First-principles data

r2SCAN+rVV10 gives Ag2InCl5 in Cm an energy of formation of -1.0 eV per atom. r2SCAN meta-GGA predicts that La2TiS5 in Pnma has an energy of formation of -2.1 eV per atom.